Computed values

- Cd2Ta2O7 (cadmium pyrotantalate) (Fd-3m): r2SCAN+U shear modulus G 94 GPa, Young modulus 239 GPa
- NiMn2O4 (P4122): r2SCAN+U shear modulus G 58 GPa, Young modulus 158 GPa